Calculated properties

formula, case, theory, remark, "d_P-O (new bond, final state) [Å]", "d_H-O (new bond, final state) [Å]"
amorphous SiO2 surface with an OH density of 4.1 nm⁻², "reaction O-H* + O-POCl2* → (O)2POCl* + HCl (later ligand exchange; following O-H* + POCl3 → O-POCl2* + HCl; the grafted P is bonded to one O of the surface), surface supercell of 1.45 nm²", r2SCAN+rVV10, one patch of a glass that a learned potential made, 1.59, 0.96